DFT results

Task: estimate the HSE result for the (100) surface of CuBiO3 (space group Pnma) (6.6 Å film) (remark: doubtful: it includes the strain energy of another functional's geometry).
Answer: E_surf 0.29 J m⁻²